Crystal & Space group & System & Method & Result \\
\hline
Pt$_3$CuBe$_4$ & Im$\bar{3}$m & (110) surface plane & r²SCAN & surface energy γ 1.65 J/m² \\
Ca$_{23}$InPaW$_7$O$_{48}$ & P$\bar{1}$ & - & r2SCANh & ΔE$_f$ -3.06 eV atom⁻¹ \\
CaAl$_2$Te$_3$S & R3m & - & r²SCAN & average volume per atom 31.3 Å^3/atom \\
TiW3 & Cmcm & - & r²SCAN & elastic shear modulus 77 GPa; modulus of elasticity 210 GPa \\
ZrNbS$_3$ & P2$_1$/m & - & r²SCAN & average volume per atom 19.8 Å^3/atom \\
ReGeSb & P4/nmm & - & GGA-PBEsol & average volume per atom 17.8 Å^3/atom \\
Ti$_2$OsIr$_2$Ge$_2$ & R3m & - & r²SCAN & r2SCAN high-frequency relative permittivity 23.24 \\
Ba$_2$Mg$_2$Zn$_2$B$_3$As$_4$N$_3$ & P$\bar{1}$ & - & HSE & computed minimum direct band gap 1.42 eV; computed band-gap energy (incl. SOC) 1.32 eV \\